When Al substituting for Sn (next to 3 Si and 1 Sn) in Sn5Ge7Si4 [P3m1] (1 in 15) is calculated with LDA, the theoretical E$_{gap}$ (HOMO-LUMO) is 0.000 eV.
When the (010) facet of ZrMoN$_2$ [Pnma] (6.1 Å thick) is calculated with r²SCAN+SOC, the work function Φ is 3.67 eV.